PdAl [P213] was studied in SCAN, where its density of states within about 0.2 eV of the Fermi level equals 0.253 states/eV per atom. rhombohedral N2S6V [R3, No. 146] (+2.25% biaxial strain in the (0001) plane) was studied in SOGGA11, where its density of states within about 0.2 eV of the Fermi level equals 0.374 states/eV per atom. trigonal AuPd [P3m1, No. 156] was studied in WC, where its density of states within about 0.2 eV of the Fermi level equals 1.072 states/eV per atom and its mean Fermi velocity equals 3.186 10⁵ m/s. LaNiGe [I41md] was studied in optB86b-vdW, where its density of states within about 0.2 eV of the Fermi level equals 0.754 states/eV per atom. tetragonal GaPt2SrTi [I-4m2, No. 119] was studied in HISS, where its density of states within about 0.2 eV of the Fermi level equals 0.675 states/eV per atom. tetragonal CuHfPdPt [I-4m2, No. 119] (+2.4% biaxial strain in the (001) plane, other dimensions held) was studied in DFT-PBEsol, where its density of states within about 0.2 eV of the Fermi level equals 0.379 states/eV per atom, its mean Fermi velocity equals 5.404 10⁵ m/s, its energy relative to the unstrained cell equals 22.41 meV/atom and its mean in-plane stress, positive in tension equals 9.291 GPa. Within DFT-PBEsol, orthorhombic ordered W0.5Mo0.5 [Cmme, No. 67] is found to have a density of states within about 0.2 eV of the Fermi level of 0.551 states/eV per atom, a mean Fermi velocity of 7.276 10⁵ m/s, a shear modulus (Hill average) of 142.6 GPa, a Young's modulus (Hill average) of 369.7 GPa, a Poisson's ratio (Hill average) of 0.296 and a longitudinal speed of sound in a polycrystal of 5.741 km/s. monoclinic S2Se2SnW [Cm, No. 8] was studied in hybrid DFT (HSE06), where its density of states within about 0.2 eV of the Fermi level equals 0.240 states/eV per atom. Within DFT-PBEsol, HfAuAl [P63/mmc] is found to have a density of states within about 0.2 eV of the Fermi level of 0.798 states/eV per atom and an energy relative to the F-43m structure of -28.02 meV/atom. tetragonal GeZr2 [I4/mcm, No. 140] was studied in DFT (LDA), where its density of states within about 0.2 eV of the Fermi level equals 0.508 states/eV per atom. Within hybrid DFT (HSE06), monoclinic In8PbSn [C2/m, No. 12] is found to have a density of states within about 0.2 eV of the Fermi level of 0.398 states/eV per atom. Within HSEsol, hexagonal Al3Ca3Ga2Zn [P-62m, No. 189] is found to have a density of states within about 0.2 eV of the Fermi level of 0.314 states/eV per atom. MoGeSi [C2/c] was studied in mBEEF, where its density of states within about 0.2 eV of the Fermi level equals 0.249 states/eV per atom. Within hybrid DFT (HSE06), orthorhombic AlW [Pmma, No. 51] is found to have a density of states within about 0.2 eV of the Fermi level of 0.405 states/eV per atom and a mean Fermi velocity of 5.770 10⁵ m/s. Within HSE03+SOC, TiTaCr4 [F-43m] is found to have a density of states within about 0.2 eV of the Fermi level of 0.443 states/eV per atom. HfSi2 [P6222] was studied in DFT (r2SCAN), where its density of states within about 0.2 eV of the Fermi level equals 0.329 states/eV per atom. Within DFT-PBEsol, NiB4 [R-3m] (-2% biaxial strain in the (0001) plane) is found to have a density of states within about 0.2 eV of the Fermi level of 0.165 states/eV per atom, an energy relative to the unstrained cell of 7.548 meV/atom and a mean in-plane stress, positive in tension of -8.418 GPa. Within rMS-RPBEl, PdNi2Zn [P4/mmm] is found to have a density of states within about 0.2 eV of the Fermi level of 0.670 states/eV per atom, a spin polarisation near the Fermi level of -59.15 % and a largest spin moment on one atom of 0.651 μB. cubic Cu4InSn [F-43m, No. 216] was studied in DFT (r2SCAN), where its density of states within about 0.2 eV of the Fermi level equals 0.230 states/eV per atom, its Drude plasma energy (mean over directions) equals 6.310 eV and its resistivity times mean free path, ρλ (mean over directions) equals 13.32 10⁻¹⁶ Ω m². CaInMnF6 [P312] was studied in BLYP, where its density of states within about 0.2 eV of the Fermi level equals 0.431 states/eV per atom, its spin polarisation near the Fermi level equals 100 % and its largest spin moment on one atom equals 3.727 μB. Within vdW-DF3-opt2, L12 zirconium trialuminide [Pm-3m, No. 221] is found to have a density of states within about 0.2 eV of the Fermi level of 0.469 states/eV per atom and a mean Fermi velocity of 6.986 10⁵ m/s. MnFeZn4 [P4/mmm] (+1.6% uniaxial strain along [100]) was studied in BLYP, where its density of states within about 0.2 eV of the Fermi level equals 0.556 states/eV per atom, its spin polarisation near the Fermi level equals -26.40 % and its largest spin moment on one atom equals 2.865 μB. tetragonal CaGeIr2Si [I4mm, No. 107] (+1% biaxial strain in the (100) plane) was studied in DFT (r2SCAN), where its density of states within about 0.2 eV of the Fermi level equals 0.254 states/eV per atom, its energy relative to the unstrained cell equals 2.729 meV/atom and its mean in-plane stress, positive in tension equals 2.490 GPa. PtRh2Zn [Cmmm] was studied in DFT (LDA), where its density of states within about 0.2 eV of the Fermi level equals 0.888 states/eV per atom and its mean Fermi velocity equals 4.411 10⁵ m/s.